Computed values

Within r²SCAN, an In atom (bonded to 6 O at 2.03 to 2.30 Å) in amorphous ternary oxide containing indium and gallium in a mole ratio of 1 to 2 (sample 4, generated by quenching, no defect introduced) (remark: such values missed their lab check, which had only other elements; a learned potential made the glass) is found to have a C_Q(¹¹⁵In) of 217 MHz and an electric-field-gradient (EFG) asymmetry η of 0.68. Within r²SCAN, an In atom (bonded to 6 O at 2.09 to 2.35 Å) in amorphous In-Ga-Zn-O (In:Ga:Zn = 10:1:1) (sample 7, generated by quenching, no defect introduced) (remark: such values missed their lab check, which had only other elements; a learned potential made the glass) is found to have a C_Q(¹¹⁵In) of 234 MHz and an electric-field-gradient (EFG) asymmetry η of 0.71. Within HSE06 on r2SCAN geometries, an In atom (bonded to 5 O; to 6 O without the defect; 2.58 Å from the defect) at an O vacancy holding one H (charge +1; as H on metal; the missing O was bonded to 3 In and 1 Ga; nearest metals In at 2.0 Å, In at 2.4 Å, Ga at 2.5 Å, In at 2.6 Å and In at 2.8 Å) in amorphous ternary oxide containing indium and gallium in a mole ratio of 3 to 1 (remark: such values missed their lab check, which had only other elements; a learned potential made the glass; includes a lasting rearrangement of the glass; the sign means little, as η is near 1) is found to have a C_Q(¹¹⁵In) of -268 MHz. An In atom (bonded to 5 O; 3.56 Å from the defect) at an O vacancy (charge +2; the missing O was bonded to 3 In and 1 Ga; nearest metals In at 2.1 Å, Ga at 2.2 Å, In at 2.3 Å, In at 2.6 Å and Ga at 3.4 Å) in amorphous ternary oxide containing indium and gallium in a mole ratio of 1 to 1 was studied in LAK on r2SCAN geometries (remark: such values missed their lab check, which had only other elements; a learned potential made the glass), where its C_Q(¹¹⁵In) equals 77 MHz. Within r²SCAN, an In atom (bonded to 5 O; to 6 O without the defect; 3.50 Å from the defect) at interstitial H (charge -1; as a hydroxyl; nearest metals In at 2.7 Å, Zn at 2.7 Å, Ga at 2.8 Å, Zn at 2.8 Å and Zn at 3.3 Å) in amorphous In-Ga-Zn-O (In:Ga:Zn = 5:1:6) (remark: such values missed their lab check, which had only other elements; a learned potential made the glass; it may ionize in a larger cell; metals trap two of the electrons, and in HSE06 such forms are almost never as stable as charge +1) is found to have a C_Q(¹¹⁵In) of -290 MHz and an electric-field-gradient (EFG) asymmetry η of 0.36. An In atom (with a share of the trapped electrons; neighbours O at 2.17, 2.17, 2.24, 2.27 and 2.33 Å; H at 2.38 Å; nearest metal In at 3.09 Å; 1.96 Å from the defect) at an O vacancy holding one H (charge -1; as H on metal; the missing O was bonded to 2 In and 2 Ga; nearest metals In at 1.6 Å, In at 2.0 Å, Ga at 2.2 Å, Ga at 3.0 Å and Ga at 3.3 Å) in amorphous In-Ga oxide (In:Ga = 2:1) was studied in HSE06 on r2SCAN geometries (remark: such values missed their lab check, which had only other elements; a learned potential made the glass; it may ionize in a larger cell; metals trap two of the electrons, and in HSE06 such forms are almost never as stable as charge +1; includes a lasting rearrangement of the glass), where its C_Q(¹¹⁵In) equals 176 MHz and its electric-field-gradient (EFG) asymmetry η equals 0.70. Within r²SCAN, an In atom (neighbours O at 2.09, 2.11, 2.13, 2.19 and 2.19 Å; nearest metal Zn at 3.38 Å; 2.41 Å from the defect) at an O vacancy (charge +2; the missing O was bonded to 4 In; nearest metals In at 2.2 Å, In at 2.4 Å, In at 2.6 Å, Ga at 2.7 Å and In at 2.8 Å) in amorphous In-Ga-Zn oxide (In:Ga:Zn = 2:3:1) (remark: such values missed their lab check, which had only other elements; a learned potential made the glass) is found to have a C_Q(¹¹⁵In) of 254 MHz and an electric-field-gradient (EFG) asymmetry η of 0.67. An In atom (bonded to 5 O; 3.51 Å from the defect) at an O vacancy holding two H (charge 0; as two H on metals; the missing O was bonded to 1 In and 2 Zn; nearest metals Zn at 2.0 Å, In at 2.1 Å, Zn at 2.3 Å, In at 3.4 Å and In at 3.4 Å) in amorphous ternary oxide containing indium and zinc in a mole ratio of 2 to 1 was studied in r²SCAN (remark: such values missed their lab check, which had only other elements; a learned potential made the glass), where its C_Q(¹¹⁵In) equals -232 MHz and its electric-field-gradient (EFG) asymmetry η equals 0.86. An In atom (neighbours O at 2.07, 2.13, 2.20 and 2.21 Å; H at 1.83 Å; nearest metal Ga at 2.94 Å; 1.83 Å from the defect) at interstitial H (charge -1; as H on metal; nearest metals In at 1.8 Å, In at 2.0 Å, Zn at 2.4 Å, Zn at 2.7 Å and In at 3.2 Å) in amorphous In-Ga-Zn-O (In:Ga:Zn = 2:1:2) was studied in HSE06 on r2SCAN geometries (remark: such values missed their lab check, which had only other elements; a learned potential made the glass; usually not the lowest form at this charge), where its C_Q(¹¹⁵In) equals -221 MHz and its electric-field-gradient (EFG) asymmetry η equals 0.56. Within r²SCAN, an In atom (with a share of the trapped electrons; neighbours O at 2.16, 2.18, 2.23 and 2.28 Å; nearest metal Ga at 2.86 Å; 2.08 Å from the defect) at an O vacancy holding one H (charge -1; as H on metal; the missing O was bonded to 2 In, 1 Ga and 1 Zn; nearest metals Ga at 1.8 Å, In at 2.1 Å, In at 2.2 Å, Zn at 2.2 Å and In at 3.5 Å) in amorphous In-Ga-Zn-O (In:Ga:Zn = 5:1:3) (remark: such values missed their lab check, which had only other elements; a learned potential made the glass; it may ionize in a larger cell; metals trap two of the electrons, and in HSE06 such forms are almost never as stable as charge +1; the sign means little, as η is near 1) is found to have a C_Q(¹¹⁵In) of -247 MHz and an electric-field-gradient (EFG) asymmetry η of 1. An In atom (bonded to 5 O at 2.09 to 2.22 Å) (the lower in coupling of 2 such) in amorphous ternary oxide containing indium and zinc in a mole ratio of 1 to 2 (sample 7, generated by quenching, no defect introduced) was studied in HSE06 on r2SCAN geometries (remark: such values missed their lab check, which had only other elements; a learned potential made the glass), where its C_Q(¹¹⁵In) equals 170 MHz. An In atom (bonded to 6 O; 2.77 Å from the defect) at an O vacancy (charge 0; the missing O was bonded to 2 In and 2 Ga; nearest metals Ga at 1.0 Å, Ga at 2.2 Å, In at 2.2 Å, In at 2.8 Å and Ga at 3.2 Å) in amorphous ternary oxide containing indium and gallium in a mole ratio of 1 to 5 was studied in r²SCAN (remark: such values missed their lab check, which had only other elements; a learned potential made the glass), where its C_Q(¹¹⁵In) equals -197 MHz and its electric-field-gradient (EFG) asymmetry η equals 0.87. Within HSE06 on r2SCAN geometries, an In atom (bonded to 5 O at 2.02 to 2.31 Å) in amorphous ternary oxide containing indium and zinc in a mole ratio of 5 to 1 (sample 7, generated by quenching, no defect introduced) (remark: such values missed their lab check, which had only other elements; a learned potential made the glass) is found to have a C_Q(¹¹⁵In) of -181 MHz. Within r²SCAN, an In atom (bonded to 6 O; 3.75 Å from the defect) at interstitial H (charge -1; as H on metal; nearest metals Zn at 1.9 Å, In at 1.9 Å, In at 2.1 Å, In at 3.1 Å and In at 3.2 Å) in amorphous In-Ga-Zn-O (In:Ga:Zn = 3:1:1) (remark: such values missed their lab check, which had only other elements; a learned potential made the glass; usually not the lowest form at this charge; includes a lasting rearrangement of the glass) is found to have a C_Q(¹¹⁵In) of 230 MHz and an electric-field-gradient (EFG) asymmetry η of 0.86. Within LAK on r2SCAN geometries, an In atom (neighbours O at 2.13, 2.14, 2.14, 2.23 and 2.27 Å; nearest metal Ga at 3.02 Å; 2.33 Å from the defect) at an O vacancy (charge +2; the missing O was bonded to 2 In and 1 Ga; nearest metals In at 2.3 Å, Ga at 2.6 Å, In at 2.8 Å, Zn at 3.0 Å and In at 3.8 Å) in amorphous In-Ga-Zn-O (In:Ga:Zn = 4:1:1) (remark: such values missed their lab check, which had only other elements; a learned potential made the glass) is found to have a C_Q(¹¹⁵In) of 302 MHz and an electric-field-gradient (EFG) asymmetry η of 0.32. Within HSE06 on r2SCAN geometries, an In atom (bonded to 5 O; to 6 O without the defect; 2.33 Å from the defect) at an O vacancy (charge +2; the missing O was bonded to 2 In and 1 Ga; nearest metals In at 2.3 Å, In at 2.3 Å, Ga at 3.2 Å, Ga at 3.3 Å and Ga at 3.3 Å) in amorphous In-Ga-Zn-O (In:Ga:Zn = 1:1:2) (remark: such values missed their lab check, which had only other elements; a learned potential made the glass; includes a lasting rearrangement of the glass) is found to have a C_Q(¹¹⁵In) of 307 MHz. An In atom (bonded to 4 O and 1 H; to 5 O without the defect; 2.12 Å from the defect) at an O vacancy holding one H (charge +1; as H on metal; the missing O was bonded to 2 In and 1 Ga; nearest metals Ga at 1.7 Å, In at 2.2 Å, In at 2.3 Å, Ga at 3.0 Å and Zn at 3.1 Å) in amorphous InGaZnO4 of low density (4.75 g/cm³) was studied in HSE06 on r2SCAN geometries (remark: such values missed their lab check, which had only other elements; a learned potential made the glass), where its C_Q(¹¹⁵In) equals 248 MHz. An In atom (bonded to 6 O; 3.45 Å from the defect) at an O vacancy holding one H (charge -1; as H on metal; the missing O was bonded to 2 In and 2 Ga; nearest metals Ga at 1.7 Å, Ga at 1.9 Å, In at 2.9 Å, In at 3.4 Å and In at 3.4 Å) in amorphous In-Ga-Zn-O (In:Ga:Zn = 3:2:1) was studied in LAK on r2SCAN geometries (remark: such values missed their lab check, which had only other elements; a learned potential made the glass; it may ionize in a larger cell; metals trap two of the electrons, and in HSE06 such forms are almost never as stable as charge +1; includes a lasting rearrangement of the glass), where its C_Q(¹¹⁵In) equals 105 MHz. Within HSE06 on r2SCAN geometries, an In atom (bonded to 5 O; 2.84 Å from the defect) at interstitial H (charge -1; as a hydroxyl; nearest metals In at 2.5 Å, In at 2.7 Å, In at 2.8 Å, In at 2.9 Å and In at 2.9 Å) in amorphous In2O3 (remark: such values missed their lab check, which had only other elements; a learned potential made the glass; it may ionize in a larger cell; metals trap two of the electrons, and in HSE06 such forms are almost never as stable as charge +1; includes a lasting rearrangement of the glass) is found to have a C_Q(¹¹⁵In) of -168 MHz. An In atom (bonded to 5 O at 2.13 to 2.18 Å) in amorphous ternary oxide containing indium and zinc in a mole ratio of 1 to 5 (sample 4, generated by quenching, no defect introduced) was studied in r²SCAN (remark: such values missed their lab check, which had only other elements; a learned potential made the glass), where its C_Q(¹¹⁵In) equals 158 MHz and its electric-field-gradient (EFG) asymmetry η equals 0.59. An In atom (bonded to 5 O; 3.62 Å from the defect) at interstitial H (charge -1; as a hydroxyl; nearest metals Zn at 2.3 Å, Zn at 2.5 Å, In at 2.8 Å, Zn at 3.3 Å and In at 3.3 Å) in amorphous In-Zn oxide (In:Zn = 1:1) was studied in HSE06 on r2SCAN geometries (remark: such values missed their lab check, which had only other elements; a learned potential made the glass; it may ionize in a larger cell; metals trap two of the electrons, and in HSE06 such forms are almost never as stable as charge +1), where its C_Q(¹¹⁵In) equals -390 MHz. Within HSE06 on r2SCAN geometries, an In atom (with a share of the trapped electrons; neighbours O at 2.28, 2.30, 2.30 and 2.45 Å; nearest metal Zn at 3.21 Å; 1.8 Å from the defect) at an O vacancy with one H 2.1 Å away (charge -1; as H on metal; the missing O was bonded to 3 In; the metals nearest to the vacant site are In at 1.8 Å, In at 2.1 Å, In at 2.5 Å, In at 3.7 Å and In at 3.7 Å) in amorphous In-Ga-Zn-O (In:Ga:Zn = 3:1:2) (remark: such values missed their lab check, which had only other elements; a learned potential made the glass; the structure isn't a minimum in HSE06; it may ionize in a larger cell; metals trap two of the electrons, and in HSE06 such forms are almost never as stable as charge +1) is found to have a C_Q(¹¹⁵In) of -220 MHz and an electric-field-gradient (EFG) asymmetry η of 0.77. Within HSE06 on r2SCAN geometries, an In atom (bonded to 5 O; to 6 O without the defect; 2.69 Å from the defect) at an O vacancy (charge +2; the missing O was bonded to 1 In, 2 Ga and 1 Zn; nearest metals Ga at 2.1 Å, Ga at 2.3 Å, In at 2.7 Å, Ga at 3.0 Å and Zn at 3.0 Å) in amorphous In-Ga-Zn-O (In:Ga:Zn = 2:1:1) (remark: such values missed their lab check, which had only other elements; a learned potential made the glass; includes a lasting rearrangement of the glass) is found to have a C_Q(¹¹⁵In) of 283 MHz. Within LAK on r2SCAN geometries, an In atom (bonded to 6 O; 3.64 Å from the defect) at an O vacancy (charge +2; the missing O was bonded to 2 Ga and 1 Zn; nearest metals Zn at 2.0 Å, Ga at 2.4 Å, Ga at 3.0 Å, Zn at 3.5 Å and In at 3.6 Å) in amorphous In-Ga-Zn-O (In:Ga:Zn = 1:4:1) (remark: such values missed their lab check, which had only other elements; a learned potential made the glass) is found to have a C_Q(¹¹⁵In) of -125 MHz.